Calculated properties

PBEsol run on Ge3Sn6C (R3m) finished: lowest optical phonon at the zone centre (negative if imaginary) = 26.00 cm⁻¹
LDA run on Al3Sn (Pm-3m) finished: formation energy = 0.2 eV per atom
r2SCAN run on tetragonal PtBa2H4 (I4/mmm, tetragonal), on the lattice of Sr2PtH4 finished: static dielectric constant = 12
PET-OMat-S (machine-learned potential) run on trigonal AlW2MoN4 (P3m1, trigonal) finished: shear modulus (Hill average) = 60.97 GPa, Young's modulus (Hill average) = 169.4 GPa, elastic constant C11 = 319.9 GPa, elastic constant C12 = 202.6 GPa, elastic constant C13 = 204.2 GPa, elastic constant C33 = 484.1 GPa
r2SCAN run on CaAl2O4 (P21/m), +1.2% uniaxial strain along [100] finished: energy relative to the unstrained cell = 1.835 meV/atom, uniaxial stress, positive in tension = 4.713 GPa
r2SCAN+rVV10 run on Ti3SSe5 (P3m1) finished: formation energy = -1.4 eV per atom
r2SCAN run on ZnWO4 (P2/c), +1.2% uniaxial strain along [001] finished: theoretical band gap = 3.3 eV
r2SCAN run on rocksalt magnesium selenide, +1.5% biaxial strain in the (110) plane finished: theoretical smallest direct gap = 3.184 eV; vs lab value: unstrained MgSe (zinc blende, F-43m): band gap = 4.05 eV (300 K)
PBEsol run on ScYN2 (P4/nmm) finished: formation energy = -1.9 eV per atom
r2SCAN run on monoclinic GaCuAg2F6 (C2/m, monoclinic) finished: static dielectric constant = 7
r2SCAN run on Zr2BS (P63/mmc) finished: volume = 17 Å³ per atom
rVV10 run on monoclinic WZr3SSe7 (Pm, monoclinic) finished: volume = 24 Å³ per atom